Task: estimate the r²SCAN+rVV10 result for orthorhombic BaFrSb (Pnma).
Answer: antimony electric field gradient (Vzz) 3.27 ×10²¹ V/m², Sb-site field-gradient asymmetry parameter 0.16, abs(CQ) for Sb 43.0 MHz and highest Sb NQR frequency 12.8 MHz